Simulation summary

Formula	Space group	System	Method	Remark	Result
MgY2F8	C2/m	(001) surface, 12.9 Å film	SCAN	-	calculated Eg (direct) 7.398 eV
SrCa2LaIr	P2/m	Fe substituting for Ir, 1 in 6	HSEsol	doubtful	net μ_spin per cell 2.662 μB
rhombohedral ordered Mg0.75Hg0.25Te0.25Se0.75	R3m	-	PBEsol	-	directionally averaged hole effective mass (harmonic mean) 0.302 m_e; G_VRH 13.85 GPa; isotropic Young's modulus in the Voigt–Reuss–Hill (VRH) scheme 37.69 GPa; ω_max(Γ) of the simulation cell 286.1 cm^-1; ΔH_mix relative to Mg3HgTe4 (P-43m) and Mg3HgSe4 (P-43m) 11.39 meV/atom; Poisson's ratio (Hill) 0.360
hexagonal InV4C2Sb	P-6m2	substitutional W on the vanadium site (site 2 of 2), site fraction 1/16	LDA	doubtful: it includes the strain energy of another functional's geometry	energy of substitution 0.79 eV
cubic Cr5MgTe8	F-43m	-	TPSS	-	density of states within about 0.4 eV of the Fermi energy 0.281 states/eV per atom; electron spin polarization in an energy window around EF 89.43 %; maximum local spin moment 3.726 μB
trigonal ordered Hf0.8Zr0.2S1.6Te0.4	P3m1	substitutional Se on the S site (site 2 of 8), site fraction 1/24	rev-vdW-DF2	doubtful: it includes the strain energy of another functional's geometry	energy of substitution 0.55 eV
tetragonal Sc5Sb4S	I4/mmm	-	r²SCAN+D3(BJ)-ATM+SOC	doubtful: it includes the strain energy of another functional's geometry	E_f -1.32 eV atom⁻¹
Bi5S8	F-43m	Se substituting for S (3-fold site), 1 in 16	r²SCAN+rVV10	doubtful: the cell's symmetry or starting geometry may have kept it from a lower structure	density of states within about 0.4 eV of the Fermi energy 0.312 states/eV per atom